{"compound": "decomposition of surface-bound NH3 to surface-bound NH2 and H on Ru(0001) with 9.8 coadsorbed NH per nm²", "system": "1.02 nm² surface supercell", "method": "harmonic transition-state theory on optB88-vdW//rev-vdW-DF2", "remark": "the same calculation in rev-vdW-DF2 missed its lab check on clean surfaces' barriers; the layer rearranges into a higher form than its reference, and a lower one may exist", "200 °C forward rate constant, log10(k/s⁻¹)": 1.4, "300 °C forward rate constant, log10(k/s⁻¹)": 3.5, "400 °C forward rate constant, log10(k/s⁻¹)": 5.0, "log10 of the reverse rate coefficient in s⁻¹ per surface site at 300 °C, for unit coverages of the reacting species": 7.1, "log10 of the reactive sticking coefficient at 300 °C, neglecting site blocking by the layer": -8.6}
{"compound": "freestanding Hf0.5Zr0.5O2 membrane with (010) faces and 6 cation layers, derived from the monoclinic P21/c polymorph", "system": "alternating Hf and Zr planes, 1×2 supercell, clean surfaces", "method": "one-shot HSE06 on r²SCAN+rVV10 orbitals and geometries", "remark": "not checked against measurements; the k-mesh can miss a band edge", "mean electron affinity χ of the two faces, referenced to the bulk conduction band minimum [eV]": 3.45}